DFT results

## aluminium (space group Fm-3m), decohesion at a (111) layer of interstitial hydrogen atoms, hydrogen sheet concentration 29.04/nm², equivalent to 2 in each primitive planar cell, neutral supercell, split at an interlayer distance of 2.30 Å
r2SCAN meta-GGA results
remark: not checked against measurements; the guests by themselves already part the crystal
energy per unit cross-sectional area to cleave into two relaxed surfaces: -0.485 J/m^2

## copper (space group Fm-3m), brittle cleavage along a (111) sheet of Rh solutes occupying Cu lattice sites, rhodium sheet concentration 4.52/nm², equivalent to 1 in every 4 primitive planar cells, neutral supercell, split at an interlayer distance of 2.06 Å
r2SCAN meta-GGA results
remark: not checked against measurements
energy per unit cross-sectional area to cleave into two relaxed surfaces: 3.26 J/m^2